V$_2$CrS$_4$Se$_2$ in P3m1, #156, P on the Se site (site 2 of 2), 1 of 8 replaced by BEEF-vdW (remark: doubtful: the moment doesn't fit the electron count, so bands are partly filled on this k-mesh) => total spin moment per cell 8.003 Bohr magnetons, highest spin moment of any atom 1.128 Bohr magnetons
chalcopyrite ZnSnAs2 in I-42d, Fe substituting for Zn, 1 in 8 by PBEsol (remark: doubtful: the moment doesn't fit the electron count, so bands are partly filled on this k-mesh) => total spin moment per cell 2.667 Bohr magnetons, highest spin moment of any atom 2.129 Bohr magnetons
RhPtCu$_2$ in Cm, #8, Fe on the Pt site, 1 of 9 replaced by r2SCAN (remark: doubtful) => total spin moment per cell 7.524 Bohr magnetons
SrWO$_4$ in C2/c, #15, Zr on the Sr site, 1 of 4 replaced by r2SCAN (remark: doubtful: the moment doesn't fit the electron count, so bands are partly filled on this k-mesh) => total spin moment per cell 0.956 Bohr magnetons, highest spin moment of any atom 0.287 Bohr magnetons
CuC2N3 in Cmcm, Sn substituting for Cu, 1 in 6 by mBEEF (remark: doubtful: the moment doesn't fit the electron count, so bands are partly filled on this k-mesh) => total spin moment per cell 0.625 Bohr magnetons, highest spin moment of any atom 0.215 Bohr magnetons
double perovskite ReCoBa2O6, Cd_{Co} center, site fraction 1/4 by TASK (remark: not the ground state; doubtful) => total spin moment per cell 5 Bohr magnetons, highest spin moment of any atom 2.624 Bohr magnetons
MgHg$_2$ZnS$_4$ in R3m, #160, Au on the Zn site, 1 of 4 replaced by BEEF-vdW (remark: doubtful: the moment doesn't fit the electron count, so bands are partly filled on this k-mesh) => total spin moment per cell 0.558 Bohr magnetons, highest spin moment of any atom 0.140 Bohr magnetons
KAgRuF$_6$ in P312, #149, neutral native F interstitial, simulation box of 27 atoms by r2SCAN+rVV10 => total spin moment per cell 7 Bohr magnetons, highest spin moment of any atom 1.496 Bohr magnetons
Ga3AlP4 in P-1, neutral Ga vacancy (site 3 of 3), 32-atom cell by PBEsol (remark: doubtful: the moment doesn't fit the electron count, so bands are partly filled on this k-mesh) => total spin moment per cell 0.556 Bohr magnetons, highest spin moment of any atom 0.079 Bohr magnetons
InScN$_2$ in Pmc2$_1$, #26, neutral In-site vacancy, simulation box of 32 atoms by LDA => total spin moment per cell 3 Bohr magnetons, highest spin moment of any atom 0.590 Bohr magnetons
wurtzite MgTe in P63mc, Mo substituting for Mg, 1 in 24 by LDA => total spin moment per cell 3.998 Bohr magnetons, highest spin moment of any atom 2.811 Bohr magnetons
chalcopyrite CuInTe$_2$, Ta on the In site, 1 of 8 replaced by r2SCAN+rVV10 => total spin moment per cell 2 Bohr magnetons, highest spin moment of any atom 1.266 Bohr magnetons
HfSn$_3$O$_8$ in Immm, #71, neutral Sn-site vacancy (site 2 of 2), simulation box of 24 atoms by PBEsol => total spin moment per cell 4 Bohr magnetons, highest spin moment of any atom 0.794 Bohr magnetons
Zn2HfO4 in Pbam, Ta substituting for Hf, 1 in 4 by PBEsol (remark: doubtful: the moment doesn't fit the electron count, so bands are partly filled on this k-mesh) => total spin moment per cell 0.558 Bohr magnetons, highest spin moment of any atom 0.400 Bohr magnetons
Sc$_2$Zn$_2$O$_5$ in P$\bar{3}$m1, #164, neutral Zn-site vacancy, simulation box of 36 atoms by r2SCAN+D3(BJ) => total spin moment per cell 2 Bohr magnetons, highest spin moment of any atom 0.260 Bohr magnetons
Na$_2$CdBr$_4$ in Cmmm, #65, neutral Na-on-Cd antisite defect, simulation box of 28 atoms by PBEsol => total spin moment per cell 1 Bohr magnetons, highest spin moment of any atom 0.089 Bohr magnetons